DFT results

Crystal; Space group; Theory; Real part of the refractive index for E ∥ a at 589 nm; Refractive index at 589 nm for light polarized along b; RI at 589 nm (along c)
LiGaS2; Pna21; r2SCAN shifted to the HSE06 gap; 2.23; 2.21; 2.23